Computed values

* SiCl4 on an otherwise clean Ni(111) surface, coverage 1.20 per nm², intact: r2SCAN+rVV10 (remark: at best metastable, as a reacted form is lower in r2SCAN+rVV10) shortest adsorbate-surface Cl(ads)···Ni(surf) contact (non-bonded) 3.08 Å, largest change in Si–Cl bond distance upon adsorption 0.005 Å